According to HSE06 hybrid DFT, orthorhombic Nb2Ta (space group Cmmm) has a N(E) within ~0.2 eV of E_F of 1.115 states/eV per atom.
At the MS1 level, hexagonal GaLa2Si2Ge (space group P-6m2) (on the lattice of La2GaAl2Ge) shows a N(E) within ~0.2 eV of E_F of 0.594 states/eV per atom.
According to DFT-LDA, tetragonal Cu4Ru (space group I4/mmm) has a N(E) within ~0.2 eV of E_F of 0.684 states/eV per atom.
According to vdW-DF2, rhombohedral GaV2C (space group R3m) has a N(E) within ~0.2 eV of E_F of 0.625 states/eV per atom and a mean carrier speed at the Fermi energy of 2.771 10⁵ m/s.